DFT results

## α-cristobalite SiO<sub>2</sub>(101) with a single-silanol surface concentration of 4.9 × 10¹⁴ cm⁻², reaction O-Si(SiCl3)Cl(OH)* + H2O → O-Si(SiCl3)(OH)2* + HCl (co-reactant's ligand exchange; following O-H* + Si2Cl6 → O-Si(SiCl3)Cl2* + HCl and then O-Si(SiCl3)Cl2* + H2O → O-Si(SiCl3)Cl(OH)* + HCl; the grafted Si is bonded to one O of the surface; SiCl3 = trichlorosilyl), 1.63 nm² supercell
transition-state theory on RPBE//r2SCAN+rVV10 results
remark: r2SCAN+rVV10 missed its lab check on barriers; a higher saddle may lie on the way; a lower path may exist
log10 k for the surface reaction of the adsorbed reactant (k in s⁻¹, 300 °C): 1.1
log10 k for the surface reaction of the adsorbed reactant (k in s⁻¹, 400 °C): 2.6